{"formula": "ordered AlP0.5As0.5", "sg": "I-42d", "xc": "GGA-PBEsol", "low-frequency dielectric constant": 11}
{"formula": "Mo1 Nb2 Ru1", "sg": "P4/mmm", "xc": "DFT-LDA", "mean atomic volume [Å³/atom]": 15}
{"formula": "Al2BP3", "sg": "I-4m2", "case": "+1% uniaxial strain along [100], other dimensions held", "xc": "optB86b-vdW", "theoretical direct gap E_g,dir [eV]": 0.967}
{"formula": "B3 Ga1 P4", "sg": "P-43m", "xc": "PBE+D3(BJ)", "theoretical electronic band gap [eV]": 0.5}